First-principles data

| formula | system | theory | QTAIM charge of the Zr atom [e] | net Bader charge of all ligands [e] | distance the Zr atom is displaced outwards [Å] | minimum Zr-surface bond length [Å] | residual coordination number of the Zr atom to the surface |
|---|---|---|---|---|---|---|---|
| (100) crystal plane of beta-phase ZrF$_4$, as a surface | top Zr atom (originally bonded to 6 F) carrying 1 DME (DME = 1,2-dimethoxyethane), 1.54 nm² cell | r²SCAN+rVV10 | 2.88 | 0.17 | 0.13 | 2.06 | 5 |